formula, case, functional, remark, result
third transition state of the Si-O bond rupture mechanism in the wet etching of SiO2 by aqueous OH⁻ (cluster model SiF3-OSiH3), "6 further explicit waters, etchant at 1 mol/L, associative path; at this point: 2 H transfers", B3LYP-D4/C-PCM, -, r(Si–O_leaving) 1.783 Å; magnitude of the imaginary frequency ν‡ 744 cm⁻¹
the transition state of the gas-phase ligand exchange MoO2(acac)2 + SiH2I2 → MoO2(acac)I + SiH2IOC(CH3)(CHC(CH3)(O)), singlet path; acac: acetylacetonate, ωB97X-D3(BJ), -, d(Si–O) of the forming bond 1.74 Å; MBO(Si···O) for the bond being formed 0.81
the second transition state in the aqueous cleavage of the Si-O bond of SiF3-OSiH3 (a cluster model of SiO2) by F⁻, "4 further explicit waters, etchant at 1 mol/L, associative path; at this point: Si-O forms", B3LYP-D4/C-PCM, -, r(Si–O_leaving) 1.682 Å; magnitude of the imaginary frequency ν‡ 69 cm⁻¹; incipient Si–O bond length 2.859 Å; forming bond–leaving group bond angle 76 deg
first transition state in the aqueous cleavage of the Si-O bond of Si(OH)2-O in the ring Si(OH)2O(SiH2O)4 (a cluster model of SiO2) by water (helped by NH3), "3 further explicit waters, etchant at 1 mol/L, associative path; at this point: Si-O forms and H transfer", B3LYP-D4/C-PCM, -, r(Si–O_leaving) 1.667 Å; magnitude of the imaginary frequency ν‡ 478 cm⁻¹; incipient Si–O bond length 1.950 Å; forming bond–leaving group bond angle 84 deg
the first transition state in the aqueous cleavage of the Si-O bond of Si(OH)F2-OSiH3 (a cluster model of SiO2) by OH⁻, "6 further explicit waters, etchant at 1 mol/L, associative path; at this point: Si-O forms", B3LYP-D4/C-PCM, -, r(Si–O_leaving) 1.648 Å; magnitude of the imaginary frequency ν‡ 115 cm⁻¹; incipient Si–O bond length 2.174 Å; forming bond–leaving group bond angle 81 deg
the first intermediate in the aqueous cleavage of the Si-O bond of Si(CH3)(OH)2-OSiH3 (a cluster model of a low-k organosilicate) by H2O2 (keeping its O-O bond), "3 further explicit waters, etchant at 1 mol/L, associative path; at this point: adduct", B3LYP-D4/C-PCM, -, r(Si–O_leaving) 1.752 Å
INT2 for Si–O cleavage by HF in the SiO2 cluster model SiF3-OSi(OH)3 in aqueous solution, "1 further explicit water, etchant at 1 mol/L, associative path; at this point: adduct", B3LYP-D4/C-PCM, a structure keeps a stray imaginary mode, r(Si–O_leaving) 1.865 Å
second transition state of water attack on the SiO2 model cluster Si(OSiH3)F2-OSiH3 in aqueous solution (Si–O cleavage pathway), "1 further explicit water, in pure water, associative path; at this point: 2 H transfers", B3LYP-D4/C-PCM, -, r(Si–O_leaving) 1.740 Å; magnitude of the imaginary frequency ν‡ 173 cm⁻¹